First-principles data

DFT-PBEsol predicts that the (11-20) surface of Si<sub>3</sub>C<sub>2</sub>Ge [P3m1] (9.8 Å film) has a density of states within about 0.2 eV of the Fermi energy of 0.079 states/eV per atom.
r²SCAN+rVV10 predicts that a 2D sheet of CuNi<sub>3</sub>I<sub>8</sub> [C2/m] (1 layer) has a density of states within about 0.2 eV of the Fermi energy of 0.380 states/eV per atom, a spin polarization around the Fermi energy of -0.28 % and a maximum site-projected spin moment of 1.350 μB.
DFT-PBEsol predicts that MnAs [Pnma] has a density of states within about 0.2 eV of the Fermi energy of 0.533 states/eV per atom, a spin polarization around the Fermi energy of -44.24 % and a maximum site-projected spin moment of 1.668 μB. As measured, MnAs (NiAs type, P63/mmc) has an ordered moment of 3.4 μB (for Mn).
r²SCAN+D3(BJ) predicts that the (110) surface of β-LiPb [Pm-3m] (12.4 Å film) (remark: doubtful: the k-mesh, or the interpolation on it, may be too coarse) has a density of states within about 0.2 eV of the Fermi energy of 0.247 states/eV per atom.
DFT (LDA) predicts that the (001) surface of Co<sub>2</sub>NiSi<sub>6</sub> [Immm] (16.8 Å film) has a density of states within about 0.2 eV of the Fermi energy of 0.352 states/eV per atom.
DFT-PBE predicts that the (11-20) surface of SrAl<sub>2</sub>Si<sub>2</sub> [P-3m1] (6.3 Å film) has a density of states within about 0.2 eV of the Fermi energy of 0.242 states/eV per atom.
DFT-r2SCAN gives a 2D sheet of 4H(b)-tantalum diselenide (2 layers) a density of states within about 0.2 eV of the Fermi energy of 0.636 states/eV per atom.
DFT-r2SCAN predicts that the (100) surface of titanium monosilicide [Cmmm] (9.0 Å film) has a density of states within about 0.2 eV of the Fermi energy of 0.737 states/eV per atom.